First-principles data

According to r²SCAN, S substituting for Al at the Σ3 (111)[1-10] symmetric tilt grain boundary in CsCl-type IrAl (substituting on the most open Al site, one solute atom per 0.62 nm²) (remark: not checked against measurements) has a bulk-to-segregation-site energy difference for the solute, substitutional in bulk IrAl as reference (negative = exothermic segregation) of -2.22 eV.